Relaxed structures from a DFT study of W substituting for Ti at the coincidence interface of C54 TiSi2(001) with Ta-terminated WC-type TaN(0001)

They can include metastable forms and reference structures, such as a clean host or a free molecule. Learned potentials proposed many of the starting structures, and made any amorphous part.

A periodic cell (N57Si84Ta76Ti41W), relaxed in r2SCAN with the first 59 atoms held:
259
Lattice="11.873 4.1324 0 2.3153 12.3972 0 0.4343 0.3208 24.1686" pbc="T T T"
Si 9.677 5.184 0.043
Si 1.862 6.778 0.019
Si 11.534 9.243 0.044
Si 6.886 9.517 0.03
Si 9.254 13.651 0
Si 4.654 2.365 0.056
Si 4.646 5.151 0.074
Si 6.914 6.719 0.055
Si 11.966 6.687 0.053
Ti 7.105 4.066 0.214
Ti 4.449 7.797 0.209
Si 2.211 9.549 0.192
Ti 6.93 12.13 0.25
Si 11.642 14.684 0.176
Ti 2.358 3.856 0.275
Ti 9.185 8.05 0.252
Ti 11.47 12.011 0.262
Ti 2.332 12.211 0.251
Si 2.337 1.17 0.476
Si 9.191 10.695 0.472
N 4.454 2.196 20.539
N 1.575 2.393 20.547
N 8.96 4.377 20.502
N 6.085 4.59 20.497
N 3.201 4.788 20.518
N 10.556 6.762 20.51
N 7.686 6.989 20.485
N 4.837 7.207 20.481
N 1.982 7.398 20.511
N 12.201 9.172 20.499
N 9.325 9.377 20.541
N 6.466 9.595 20.469
N 3.54 9.807 20.475
N 8.063 11.978 20.526
N 5.159 12.203 20.525
N 12.563 14.166 20.527
N 9.671 14.342 20.477
N 14.159 16.542 20.509
N 10.945 11.767 20.552
Ta 7.452 3.585 21.884
Ta 4.952 8.907 21.865
Ta 6.556 11.261 21.943
Ta 8.157 13.649 21.947
Ta 4.6 3.892 22.011
Ta 1.677 4.059 21.974
Ta 11.893 5.793 21.985
Ta 8.993 6.063 21.969
Ta 6.201 6.26 21.992
Ta 3.402 6.442 21.974
Ta 10.73 8.451 21.969
Ta 7.803 8.623 21.984
Ta 2.095 9.028 22.011
Ta 12.369 10.837 21.98
Ta 3.634 11.432 21.972
Ta 11.091 13.462 21.982
Ta 12.641 15.888 22.016
Ta 2.965 1.464 22.104
Ta 9.436 11.041 22.095
Si 5.025 10.939 24.163
Ti 3.361 5.93 2.22
Ti 8.183 5.934 2.211
Si 8.25 3.192 2.306
Si 5.75 4.529 2.29
Si 10.541 4.516 2.311
Si 0.975 4.561 2.296
Si 5.795 7.333 2.287
Si 10.566 7.311 2.266
Si 3.295 8.668 2.301
Ti 5.723 10.06 2.286
Si 12.859 11.483 2.324
Ti 8.132 14.208 2.312
Ti 1.027 1.832 2.397
Si 3.487 3.167 2.389
Si 8.054 8.707 2.36
Ti 10.512 10.039 2.393
Si 3.422 11.462 2.383
Si 8.1 11.482 2.422
Si 5.763 12.797 2.428
Si 10.434 12.806 2.405
Ti 12.867 14.199 2.374
Si 8.121 4.559 4.436
Ti 5.771 5.928 4.447
Ti 10.54 5.936 4.435
Si 3.421 7.301 4.435
Si 8.192 7.304 4.422
Si 5.704 8.653 4.428
Si 1.012 0.411 4.483
Ti 3.417 1.812 4.527
Si 1.071 3.23 4.505
Si 5.835 3.217 4.477
Si 3.357 4.561 4.463
Si 10.479 8.639 4.486
Ti 3.364 10.043 4.467
Ti 8.116 10.058 4.494
Ti 12.882 10.064 4.469
Si 5.765 11.422 4.479
Si 10.515 11.454 4.495
Si 8.079 12.842 4.508
Si 12.842 12.808 4.483
Ti 10.485 14.229 4.489
Si 12.884 15.595 4.481
Ti 6.947 7.987 6.545
Si 6.932 2.502 6.637
Ti 4.585 3.869 6.628
Ti 9.357 3.876 6.611
Si 6.999 5.246 6.612
Si 2.24 5.252 6.642
Si 11.76 5.301 6.582
Si 4.523 6.586 6.597
Si 9.292 6.575 6.564
Ti 2.189 7.974 6.596
Ti 11.696 8.008 6.633
Si 4.606 9.355 6.566
Si 9.351 9.388 6.588
Si 2.159 10.749 6.578
Si 11.662 10.744 6.599
Si 6.911 10.773 6.59
Ti 4.564 12.143 6.575
Ti 9.308 12.156 6.606
Si 6.974 13.544 6.645
Si 11.709 13.516 6.589
Si 2.17 2.506 6.652
Si 6.923 9.397 8.644
Si 4.578 10.717 8.647
Si 2.302 1.1 8.706
Si 6.882 6.637 8.686
Ti 9.341 7.966 8.678
Si 2.284 9.398 8.685
Si 9.252 10.734 8.682
Ti 11.685 12.151 8.717
Si 11.654 14.857 8.741
Ti 14.035 16.291 8.675
Si 4.565 2.474 8.802
Ti 7.004 3.873 8.848
Si 9.39 5.245 8.785
Si 4.626 5.279 8.771
Si 2.112 6.62 8.783
Si 11.677 6.623 8.792
Ti 4.554 7.989 8.766
Si 11.689 9.427 8.761
Ti 6.945 12.133 8.784
Si 9.373 13.535 8.759
Ti 2.182 3.88 8.866
Si 8.032 8.64 10.597
Si 3.433 11.441 10.609
Ti 1.174 1.752 10.813
Ti 8.017 5.983 10.806
Ti 10.318 9.969 10.822
Ti 5.761 10.063 10.823
W 13.026 14.294 10.78
Ti 3.3 5.759 10.86
Si 12.873 11.667 10.915
Si 10.392 12.624 10.895
Ti 8.251 14.396 10.867
Si 3.445 3.101 11.007
Si 8.48 3.12 11.005
Si 5.746 4.65 11.012
Si 10.75 4.65 11.005
Si 10.346 7.207 11.027
Si 5.728 7.452 11.022
Si 3.429 8.619 11.043
Si 5.793 12.695 11.032
Si 12.565 8.807 11.053
Si 8.062 11.564 11.09
Ta 7.817 8.647 13.142
Ta 3.67 11.47 13.141
Ta 2.981 1.502 13.239
Ta 4.589 3.868 13.247
Ta 6.186 6.229 13.243
Ta 12.358 10.755 13.241
Ta 11.021 13.482 13.212
Ta 7.385 3.667 13.261
Ta 1.784 4.043 13.275
Ta 11.935 5.801 13.275
Ta 9.121 6.057 13.261
Ta 10.752 8.444 13.271
Ta 4.931 8.866 13.283
Ta 2.013 9.043 13.255
Ta 9.473 11.063 13.272
Ta 6.537 11.255 13.302
Ta 12.605 15.797 13.252
Ta 3.325 6.51 13.379
Ta 8.15 13.586 13.359
N 4.468 2.194 14.748
N 1.585 2.395 14.735
N 8.945 4.368 14.722
N 6.07 4.593 14.746
N 10.585 6.779 14.746
N 7.711 6.983 14.688
N 12.238 9.132 14.741
N 9.328 9.374 14.694
N 6.444 9.584 14.709
N 3.54 9.811 14.708
N 10.947 11.769 14.714
N 5.151 12.203 14.707
N 12.546 14.15 14.718
N 9.661 14.376 14.731
N 14.147 16.532 14.696
N 3.22 4.811 14.761
N 4.848 7.2 14.759
N 1.92 7.414 14.765
N 8.056 11.947 14.769
Ta 7.827 8.646 16.141
Ta 3.664 11.473 16.143
Ta 2.966 1.462 16.175
Ta 7.466 3.642 16.163
Ta 4.584 3.856 16.182
Ta 1.71 4.069 16.181
Ta 11.96 5.814 16.168
Ta 9.083 6.039 16.159
Ta 6.21 6.259 16.165
Ta 3.326 6.471 16.191
Ta 10.704 8.427 16.17
Ta 4.941 8.867 16.161
Ta 2.054 9.083 16.168
Ta 12.316 10.819 16.175
Ta 9.439 11.031 16.175
Ta 6.552 11.251 16.171
Ta 11.048 13.425 16.162
Ta 8.166 13.641 16.187
Ta 12.656 15.823 16.159
N 4.463 2.188 17.634
N 1.587 2.403 17.632
N 8.967 4.368 17.611
N 6.086 4.584 17.617
N 3.206 4.797 17.633
N 10.581 6.761 17.62
N 7.706 6.984 17.609
N 4.828 7.198 17.616
N 1.942 7.414 17.627
N 12.202 9.152 17.626
N 9.321 9.372 17.619
N 6.445 9.589 17.606
N 3.553 9.812 17.605
N 10.937 11.761 17.625
N 8.056 11.974 17.628
N 5.164 12.2 17.619
N 12.548 14.155 17.617
N 9.67 14.367 17.62
N 14.159 16.545 17.613
Ta 4.942 8.868 19.046
Ta 2.964 1.465 19.098
Ta 7.467 3.639 19.056
Ta 4.584 3.854 19.082
Ta 1.703 4.073 19.084
Ta 11.955 5.817 19.078
Ta 9.082 6.037 19.064
Ta 6.203 6.253 19.059
Ta 3.327 6.465 19.075
Ta 10.699 8.432 19.075
Ta 7.826 8.654 19.058
Ta 2.058 9.082 19.071
Ta 12.321 10.82 19.079
Ta 9.443 11.037 19.095
Ta 6.555 11.259 19.067
Ta 3.668 11.477 19.062
Ta 11.054 13.424 19.074
Ta 8.168 13.642 19.075
Ta 12.662 15.82 19.071

A periodic cell (N57Si84Ta76Ti41W), relaxed in r2SCAN with the first 59 atoms held:
259
Lattice="11.873 4.1324 0 2.3153 12.3972 0 0.4343 0.3208 24.1686" pbc="T T T"
Si 9.677 5.184 0.043
Si 1.862 6.778 0.019
Si 11.534 9.243 0.044
Si 6.886 9.517 0.03
Si 9.254 13.651 0
Si 4.654 2.365 0.056
Si 4.646 5.151 0.074
Si 6.914 6.719 0.055
Si 11.966 6.687 0.053
Ti 7.105 4.066 0.214
Ti 4.449 7.797 0.209
Si 2.211 9.549 0.192
Ti 6.93 12.13 0.25
Si 11.642 14.684 0.176
Ti 2.358 3.856 0.275
Ti 9.185 8.05 0.252
Ti 11.47 12.011 0.262
Ti 2.332 12.211 0.251
Si 2.337 1.17 0.476
Si 9.191 10.695 0.472
N 4.454 2.196 20.539
N 1.575 2.393 20.547
N 8.96 4.377 20.502
N 6.085 4.59 20.497
N 3.201 4.788 20.518
N 10.556 6.762 20.51
N 7.686 6.989 20.485
N 4.837 7.207 20.481
N 1.982 7.398 20.511
N 12.201 9.172 20.499
N 9.325 9.377 20.541
N 6.466 9.595 20.469
N 3.54 9.807 20.475
N 8.063 11.978 20.526
N 5.159 12.203 20.525
N 12.563 14.166 20.527
N 9.671 14.342 20.477
N 14.159 16.542 20.509
N 10.945 11.767 20.552
Ta 7.452 3.585 21.884
Ta 4.952 8.907 21.865
Ta 6.556 11.261 21.943
Ta 8.157 13.649 21.947
Ta 4.6 3.892 22.011
Ta 1.677 4.059 21.974
Ta 11.893 5.793 21.985
Ta 8.993 6.063 21.969
Ta 6.201 6.26 21.992
Ta 3.402 6.442 21.974
Ta 10.73 8.451 21.969
Ta 7.803 8.623 21.984
Ta 2.095 9.028 22.011
Ta 12.369 10.837 21.98
Ta 3.634 11.432 21.972
Ta 11.091 13.462 21.982
Ta 12.641 15.888 22.016
Ta 2.965 1.464 22.104
Ta 9.436 11.041 22.095
Si 5.025 10.939 24.163
Ti 3.36 5.928 2.218
Ti 8.181 5.934 2.21
Si 8.249 3.191 2.305
Si 5.748 4.528 2.289
Si 10.54 4.516 2.311
Si 0.974 4.559 2.294
Si 5.794 7.331 2.286
Si 10.565 7.308 2.267
Si 3.294 8.667 2.298
Ti 5.723 10.059 2.286
Si 12.857 11.482 2.323
Ti 8.13 14.206 2.312
Ti 1.026 1.831 2.396
Si 3.486 3.165 2.386
Si 8.055 8.705 2.362
Ti 10.511 10.037 2.393
Si 3.42 11.462 2.382
Si 8.099 11.48 2.423
Si 5.763 12.797 2.427
Si 10.434 12.804 2.405
Ti 12.866 14.199 2.372
Si 8.118 4.558 4.434
Ti 5.77 5.926 4.444
Ti 10.538 5.933 4.438
Si 3.42 7.3 4.429
Si 8.191 7.301 4.424
Si 5.702 8.649 4.425
Si 1.008 0.411 4.483
Ti 3.416 1.811 4.523
Si 1.07 3.228 4.505
Si 5.834 3.214 4.477
Si 3.357 4.559 4.459
Si 10.479 8.636 4.486
Ti 3.362 10.041 4.462
Ti 8.113 10.056 4.496
Ti 12.882 10.062 4.466
Si 5.76 11.422 4.477
Si 10.513 11.453 4.495
Si 8.078 12.84 4.507
Si 12.838 12.809 4.48
Ti 10.481 14.228 4.485
Si 12.878 15.594 4.479
Ti 6.939 7.985 6.545
Si 2.168 2.501 6.646
Si 6.932 2.498 6.642
Ti 4.584 3.867 6.625
Ti 9.348 3.874 6.609
Si 2.237 5.243 6.638
Si 6.999 5.245 6.607
Si 11.756 5.293 6.587
Si 4.519 6.581 6.59
Si 9.291 6.574 6.572
Ti 2.187 7.967 6.582
Ti 11.696 8.001 6.634
Si 4.593 9.343 6.562
Si 9.358 9.387 6.589
Si 2.149 10.743 6.573
Si 11.662 10.736 6.594
Si 6.907 10.781 6.589
Ti 4.562 12.143 6.575
Ti 9.311 12.159 6.606
Si 6.973 13.547 6.637
Si 11.707 13.52 6.587
Si 6.96 9.404 8.631
Si 4.544 10.711 8.631
Si 2.305 1.099 8.708
Si 6.874 6.635 8.685
Ti 9.328 7.973 8.682
Si 2.244 9.396 8.667
Si 9.244 10.733 8.687
Ti 11.687 12.135 8.702
Si 11.674 14.856 8.746
Ti 14.049 16.282 8.679
Si 4.57 2.471 8.793
Ti 7 3.876 8.849
Si 9.392 5.238 8.794
Si 4.625 5.276 8.766
Si 2.122 6.611 8.772
Si 11.67 6.619 8.797
Ti 4.542 7.987 8.758
Si 11.688 9.42 8.761
Ti 6.956 12.138 8.772
Si 9.377 13.527 8.776
Ti 2.185 3.871 8.86
Si 8.037 8.657 10.617
Si 3.462 11.47 10.615
Ti 1.181 1.765 10.818
Ti 8.004 6.008 10.809
Ti 10.315 9.95 10.827
W 5.751 10.06 10.804
Ti 13.023 14.284 10.812
Ti 3.329 5.787 10.859
Si 12.896 11.625 10.887
Si 10.447 12.629 10.885
Ti 8.208 14.358 10.867
Si 3.445 3.118 11.004
Si 8.474 3.101 11.02
Si 5.755 4.623 11.013
Si 10.764 4.628 11.017
Si 10.367 7.183 11.023
Si 5.73 7.47 11.012
Si 3.428 8.703 11.032
Si 8.061 11.448 11.045
Si 5.771 12.671 11.015
Si 12.589 8.843 11.054
Ta 7.826 8.647 13.148
Ta 3.659 11.469 13.146
Ta 2.99 1.494 13.231
Ta 6.181 6.232 13.236
Ta 12.357 10.758 13.233
Ta 11.023 13.492 13.218
Ta 7.381 3.673 13.269
Ta 4.589 3.868 13.252
Ta 1.784 4.041 13.276
Ta 11.938 5.796 13.278
Ta 9.114 6.06 13.266
Ta 10.754 8.442 13.266
Ta 4.933 8.871 13.287
Ta 2.022 9.031 13.256
Ta 9.473 11.075 13.258
Ta 6.536 11.258 13.295
Ta 12.593 15.795 13.252
Ta 3.331 6.503 13.39
Ta 8.15 13.593 13.374
N 1.586 2.393 14.733
N 8.943 4.37 14.725
N 6.068 4.596 14.75
N 10.586 6.778 14.745
N 7.71 6.987 14.687
N 12.239 9.134 14.738
N 9.33 9.375 14.688
N 6.441 9.591 14.71
N 3.546 9.807 14.71
N 10.949 11.771 14.714
N 5.157 12.202 14.708
N 12.546 14.147 14.723
N 9.661 14.38 14.737
N 14.149 16.528 14.698
N 4.469 2.196 14.753
N 3.219 4.808 14.766
N 4.849 7.202 14.762
N 1.922 7.41 14.767
N 8.055 11.947 14.768
Ta 7.828 8.648 16.14
Ta 3.665 11.473 16.144
Ta 2.966 1.463 16.174
Ta 7.466 3.644 16.167
Ta 4.584 3.857 16.185
Ta 1.71 4.068 16.182
Ta 11.961 5.814 16.168
Ta 9.084 6.04 16.16
Ta 6.21 6.261 16.165
Ta 3.325 6.472 16.194
Ta 10.705 8.428 16.168
Ta 4.941 8.868 16.163
Ta 2.054 9.083 16.169
Ta 12.316 10.819 16.174
Ta 9.44 11.032 16.172
Ta 6.552 11.253 16.171
Ta 11.049 13.426 16.164
Ta 8.166 13.642 16.19
Ta 12.657 15.822 16.16
N 4.463 2.188 17.636
N 1.587 2.403 17.633
N 8.967 4.369 17.612
N 6.085 4.586 17.619
N 3.205 4.797 17.634
N 10.582 6.761 17.619
N 7.706 6.984 17.609
N 4.828 7.198 17.617
N 1.941 7.414 17.628
N 12.201 9.152 17.626
N 9.322 9.373 17.617
N 6.446 9.59 17.606
N 3.553 9.813 17.607
N 10.937 11.76 17.624
N 8.057 11.974 17.628
N 5.164 12.2 17.619
N 12.549 14.155 17.619
N 9.67 14.367 17.622
N 14.16 16.545 17.613
Ta 4.942 8.868 19.046
Ta 2.964 1.465 19.098
Ta 7.467 3.639 19.057
Ta 4.584 3.855 19.083
Ta 1.703 4.073 19.084
Ta 11.955 5.817 19.078
Ta 9.082 6.038 19.064
Ta 6.203 6.253 19.06
Ta 3.327 6.465 19.076
Ta 10.699 8.432 19.075
Ta 7.826 8.654 19.058
Ta 2.058 9.082 19.072
Ta 12.321 10.82 19.079
Ta 9.443 11.038 19.095
Ta 6.556 11.259 19.067
Ta 3.668 11.477 19.063
Ta 11.054 13.424 19.074
Ta 8.168 13.642 19.076
Ta 12.662 15.82 19.072

A periodic cell (N57Si84Ta76Ti41W), relaxed in r2SCAN with the first 59 atoms held:
259
Lattice="11.873 4.1324 0 2.3153 12.3972 0 0.4343 0.3208 24.1686" pbc="T T T"
Si 9.677 5.184 0.043
Si 1.862 6.778 0.019
Si 11.534 9.243 0.044
Si 6.886 9.517 0.03
Si 9.254 13.651 0
Si 4.654 2.365 0.056
Si 4.646 5.151 0.074
Si 6.914 6.719 0.055
Si 11.966 6.687 0.053
Ti 7.105 4.066 0.214
Ti 4.449 7.797 0.209
Si 2.211 9.549 0.192
Ti 6.93 12.13 0.25
Si 11.642 14.684 0.176
Ti 2.358 3.856 0.275
Ti 9.185 8.05 0.252
Ti 11.47 12.011 0.262
Ti 2.332 12.211 0.251
Si 2.337 1.17 0.476
Si 9.191 10.695 0.472
N 4.454 2.196 20.539
N 1.575 2.393 20.547
N 8.96 4.377 20.502
N 6.085 4.59 20.497
N 3.201 4.788 20.518
N 10.556 6.762 20.51
N 7.686 6.989 20.485
N 4.837 7.207 20.481
N 1.982 7.398 20.511
N 12.201 9.172 20.499
N 9.325 9.377 20.541
N 6.466 9.595 20.469
N 3.54 9.807 20.475
N 8.063 11.978 20.526
N 5.159 12.203 20.525
N 12.563 14.166 20.527
N 9.671 14.342 20.477
N 14.159 16.542 20.509
N 10.945 11.767 20.552
Ta 7.452 3.585 21.884
Ta 4.952 8.907 21.865
Ta 6.556 11.261 21.943
Ta 8.157 13.649 21.947
Ta 4.6 3.892 22.011
Ta 1.677 4.059 21.974
Ta 11.893 5.793 21.985
Ta 8.993 6.063 21.969
Ta 6.201 6.26 21.992
Ta 3.402 6.442 21.974
Ta 10.73 8.451 21.969
Ta 7.803 8.623 21.984
Ta 2.095 9.028 22.011
Ta 12.369 10.837 21.98
Ta 3.634 11.432 21.972
Ta 11.091 13.462 21.982
Ta 12.641 15.888 22.016
Ta 2.965 1.464 22.104
Ta 9.436 11.041 22.095
Si 5.025 10.939 24.163
Ti 3.358 5.923 2.219
Ti 8.18 5.929 2.21
Si 8.247 3.186 2.307
Si 5.746 4.522 2.29
Si 10.538 4.509 2.31
Si 0.973 4.555 2.295
Si 5.792 7.327 2.287
Si 10.562 7.305 2.268
Si 3.291 8.662 2.298
Ti 5.72 10.055 2.286
Si 12.855 11.477 2.324
Ti 8.128 14.201 2.314
Ti 1.023 1.826 2.397
Si 3.484 3.159 2.387
Si 8.052 8.702 2.362
Ti 10.508 10.033 2.395
Si 3.42 11.457 2.381
Si 8.097 11.476 2.425
Si 5.759 12.791 2.428
Si 10.43 12.801 2.406
Ti 12.864 14.193 2.372
Si 8.116 4.551 4.434
Ti 5.766 5.921 4.447
Ti 10.535 5.926 4.435
Si 3.417 7.293 4.431
Si 8.184 7.296 4.423
Si 5.695 8.646 4.426
Si 1.005 0.403 4.482
Ti 3.413 1.805 4.527
Si 1.064 3.222 4.506
Si 5.833 3.208 4.481
Si 3.355 4.553 4.459
Si 10.473 8.63 4.487
Ti 3.358 10.035 4.462
Ti 8.11 10.05 4.499
Ti 12.876 10.057 4.468
Si 5.757 11.416 4.479
Si 10.507 11.449 4.498
Si 8.076 12.834 4.514
Si 12.833 12.803 4.483
Ti 10.48 14.222 4.49
Si 12.878 15.586 4.481
Ti 6.932 7.976 6.542
Si 6.926 2.479 6.648
Ti 4.579 3.856 6.627
Ti 9.343 3.858 6.61
Si 2.233 5.23 6.631
Si 6.993 5.231 6.612
Si 11.75 5.285 6.581
Si 4.514 6.575 6.597
Si 9.283 6.557 6.566
Ti 2.187 7.961 6.585
Ti 11.682 7.99 6.635
Si 4.587 9.343 6.564
Si 9.344 9.371 6.592
Si 2.152 10.733 6.575
Si 11.657 10.732 6.597
Si 6.894 10.761 6.591
Ti 4.551 12.132 6.578
Ti 9.307 12.143 6.621
Si 6.966 13.533 6.644
Si 11.705 13.506 6.595
Si 2.163 2.493 6.651
Si 6.92 9.387 8.645
Si 4.577 10.706 8.645
Si 2.293 1.088 8.711
Si 6.875 6.623 8.675
Ti 9.333 7.954 8.678
Si 2.233 9.384 8.671
Si 9.199 10.718 8.705
Ti 11.687 12.108 8.722
Si 11.667 14.841 8.748
Ti 14.029 16.281 8.676
Si 4.57 2.458 8.797
Si 9.38 5.225 8.789
Si 4.628 5.262 8.771
Si 2.12 6.59 8.754
Si 11.666 6.608 8.792
Ti 4.548 7.984 8.768
Si 11.703 9.409 8.754
Ti 6.938 12.128 8.78
Si 9.388 13.507 8.792
Ti 2.178 3.865 8.862
Ti 6.999 3.858 8.853
Si 8.052 8.667 10.607
Si 3.465 11.48 10.596
Ti 1.168 1.777 10.814
Ti 8 6.01 10.803
W 10.301 9.937 10.799
Ti 5.747 10.053 10.825
Ti 13.011 14.261 10.811
Ti 3.282 5.725 10.856
Si 12.992 11.623 10.904
Si 10.482 12.575 10.922
Ti 8.231 14.374 10.868
Si 3.453 3.076 11.004
Si 8.495 3.135 11.021
Si 5.748 4.631 11.014
Si 10.787 4.602 11.02
Si 10.348 7.172 11.015
Si 5.686 7.44 11.033
Si 12.568 8.815 11.034
Si 5.763 12.683 11.023
Si 3.425 8.583 11.07
Si 8.057 11.528 11.063
Ta 7.821 8.649 13.145
Ta 3.668 11.472 13.135
Ta 2.988 1.499 13.237
Ta 4.583 3.867 13.247
Ta 6.189 6.23 13.245
Ta 12.347 10.775 13.229
Ta 11.026 13.503 13.23
Ta 7.378 3.669 13.267
Ta 1.776 4.047 13.27
Ta 11.934 5.805 13.272
Ta 9.112 6.057 13.259
Ta 10.76 8.447 13.262
Ta 4.945 8.868 13.292
Ta 2.018 9.046 13.268
Ta 9.499 11.075 13.259
Ta 6.548 11.255 13.294
Ta 12.596 15.8 13.258
Ta 3.326 6.519 13.368
Ta 8.155 13.586 13.365
N 4.469 2.197 14.748
N 1.586 2.397 14.73
N 8.941 4.372 14.726
N 6.067 4.596 14.747
N 10.585 6.783 14.739
N 7.711 6.988 14.687
N 12.236 9.138 14.734
N 9.335 9.379 14.687
N 6.451 9.587 14.71
N 3.546 9.815 14.708
N 10.948 11.775 14.72
N 5.158 12.203 14.706
N 12.546 14.152 14.731
N 9.659 14.382 14.741
N 14.15 16.534 14.694
N 3.217 4.814 14.756
N 4.847 7.2 14.759
N 1.922 7.417 14.762
N 8.062 11.949 14.768
Ta 7.83 8.649 16.14
Ta 3.667 11.476 16.142
Ta 2.966 1.464 16.173
Ta 7.466 3.645 16.167
Ta 4.583 3.859 16.181
Ta 1.71 4.071 16.178
Ta 11.961 5.816 16.166
Ta 9.083 6.042 16.158
Ta 6.21 6.262 16.166
Ta 3.326 6.472 16.189
Ta 10.706 8.43 16.166
Ta 4.942 8.869 16.162
Ta 2.056 9.085 16.17
Ta 12.318 10.822 16.172
Ta 9.441 11.033 16.173
Ta 6.554 11.254 16.169
Ta 11.049 13.429 16.169
Ta 8.166 13.644 16.189
Ta 12.658 15.826 16.161
N 4.463 2.19 17.634
N 1.588 2.405 17.63
N 8.967 4.37 17.612
N 6.084 4.586 17.618
N 3.205 4.799 17.631
N 10.582 6.763 17.617
N 7.707 6.986 17.609
N 4.828 7.199 17.615
N 1.942 7.415 17.627
N 12.202 9.153 17.624
N 9.323 9.374 17.617
N 6.446 9.591 17.606
N 3.554 9.814 17.606
N 10.938 11.761 17.625
N 8.058 11.975 17.628
N 5.165 12.202 17.618
N 12.549 14.157 17.62
N 9.669 14.369 17.622
N 14.161 16.547 17.612
Ta 4.942 8.869 19.046
Ta 2.964 1.466 19.097
Ta 7.467 3.64 19.057
Ta 4.583 3.855 19.081
Ta 1.703 4.074 19.082
Ta 11.956 5.818 19.076
Ta 9.082 6.038 19.064
Ta 6.203 6.254 19.06
Ta 3.327 6.466 19.074
Ta 10.699 8.433 19.074
Ta 7.826 8.655 19.058
Ta 2.059 9.083 19.072
Ta 12.321 10.821 19.079
Ta 9.444 11.038 19.095
Ta 6.556 11.26 19.066
Ta 3.669 11.478 19.062
Ta 11.054 13.424 19.075
Ta 8.168 13.642 19.076
Ta 12.662 15.822 19.072
